Calculated properties

Calculations on Ca12YFe3Al4Zr8Si4O48 in No. 5 with r2SCAN+U (remark: the magnetic order is undecided) yield a net moment of 0.06 μB per atom.
With DFT (r2SCAN), we obtain for TcCo5Ga2 in No. 139 a net moment of 1.04 μB per atom.
Calculations on ScAu2Al in Fm-3m with DFT (r2SCAN) yield a net moment of 0.00 μB per atom.
Calculations on Y4Ga3Si in No. 25 with DFT (r2SCAN) (remark: the magnetic order is undecided) yield a net moment of 0.15 μB per atom.
Calculations on HfZnAl2 in No. 123 with DFT (r2SCAN) yield a net moment of 0.00 μB per atom.
Calculations on Ti5Ge4 in No. 62 with DFT (r2SCAN) yield a net moment of 0.00 μB per atom.
Calculations on BaCaGe in No. 62 with r2SCAN+rVV10 yield a net moment of 0.00 μB per atom.
Calculations on CsPtGe in No. 64 with DFT (r2SCAN) yield a net moment of 0.00 μB per atom.
Calculations on Ag16GaAl8B7S32 in No. 82 with B3LYP yield a net moment of 0.00 μB per atom.
Calculations on Zr2NiAl3 in No. 166 with r2SCAN+rVV10 yield a net moment of 0.00 μB per atom.
With hybrid DFT (HSE06), we obtain for tricalcium aluminate (Ca3Al2O6) in No. 166 a net moment of 0.00 μB per atom.
Calculations on Ba2ZnO3 in No. 62 with DFT (r2SCAN) yield a net moment of 0.00 μB per atom.